Simulation summary

| crystal | space group | case | functional | remark | result | experiment |
|---|---|---|---|---|---|---|
| antiperovskite Sr₃NSb | - | - | GAM | - | V/N 29.5 Å3/atom | - |
| Pd2AgZn | Fm-3m | - | HSE06 | - | density of states within about 0.2 eV of the Fermi energy 0.136 states/eV per atom | - |
| Ba₄Ge₃O₁₀ | I4/mmm | +0.75% uniaxial strain parallel to [110] | LC-ωPBE | - | computed Eg 7.53 eV | - |
| manganese metasilicate | R3̄ | under biaxial strain of +1.6% in the (0001) plane | OFR2 | - | computed Eg 2.73 eV | - |
| Sn₂MoSe₆ | C2/m | - | rVV10 | - | density of states within about 0.2 eV of the Fermi energy 0.508 states/eV per atom; spin polarization around the Fermi energy 16.92 %; polycrystalline shear modulus in the Voigt-Reuss-Hill approximation 17.03 GPa; Hill Young's modulus EH 44.43 GPa; largest local spin magnetic moment μ_spin 0.465 μ_B; Poisson's ratio νH in the Hill approximation 0.304 | - |
| LiKO | F4̄3m | keeping the LiAgO lattice | HSE06 | - | computed Eg 4.86 eV | - |
| IGZO | R3m | under biaxial strain of -1% in the (112̄0) plane | PBEsol | - | V/N 11.5 Å3/atom | - |
| Cu₃Ni | C2/m | - | PBEsol | - | magnetic moment 0.00 μ_B/atom | - |
| Y4AuZn | P4/mmm | - | r²SCAN | - | theoretical density 6.362 g/cm³; mean nearest-neighbour (NN) spacing 3.071 Å; a-axis lattice constant 3.571 Å; cell parameter along the c axis 12.65 Å; average distance from the Au site to its 8 nearest neighbors 3.085 Å | - |
| Zn₂Ni₃CdMg₂ | Immm | - | PBEsol | - | compression modulus 110 GPa | - |
| In₃AuCo | P3m1 | - | MS2 | - | formation energy per atom -0.07 eV per atom | - |
| ZnAgAu₂ | P4mm | - | PBEsol | - | formation energy per atom -0.10 eV per atom | - |
| hexagonal indium nitride | - | -1.6% uniaxial strain parallel to [112̄0] | r²SCAN | - | a-axis lattice constant 3.550 Å; cell parameter along the c axis 5.744 Å; theoretical density 6.902 g/cm³; mean nearest-neighbour (NN) spacing 2.156 Å; d_min(N–first shell) 2.156 Å; longest N bond length in the first coordination shell 2.168 Å | unstrained InN (P63mc): a = 3.548, c = 5.703 Å, density = 6.88 g/cm³ |
| MgAgSn | F-43m | - | r2SCAN+SOC | - | V/N 22.6 Å3/atom | - |
| ScYN₂ | Pmmn | under biaxial strain of -0.75% in the (001) plane | PBEsol | - | V/N 12.6 Å3/atom | - |
| Ga3Al3P2Sb4 | P3m1 | - | N12 | without LO-TO splitting | ω_max(Γ) 418 cm⁻¹ | - |